- Ta₂O₅ in the amorphous state, reaction Ta-O + NH3 → Ta-NH2 + H-O of one molecule with one Ta-O bond, before gas exposure, at one 2.04 Å bond chosen for a low TS, where the attacked Ta is 6-fold coordinated by O and the leaving O is 2-fold coordinated by Ta with a bond angle of 110°: r2SCAN+rVV10 (remark: a learned potential made the glass) QTAIM charge of the attacked Ta center 2.97 e, atoms-in-molecules (AIM) net charge of the leaving oxygen -1.12 e
- amorphous Ta3N5, reaction Ta-N + H2O → Ta-OH + H-N of one molecule with one Ta-N bond, at one 2.06 Å bond picked for a low transition state, with the attacked Ta bonded to 6 N, and the leaving N to 3 Ta at angles of 103° and 119° to the bond, in the product: r2SCAN+rVV10 (remark: a learned potential made the glass; other bonds change too; the attacked bond doesn't fully break) QTAIM charge of the attacked Ta center 2.65 e, atoms-in-molecules (AIM) net charge of the leaving nitrogen -1.49 e, Bader charge q of the O from the incoming molecule -1.30 e, Bader charge of the transferred hydrogen 0.44 e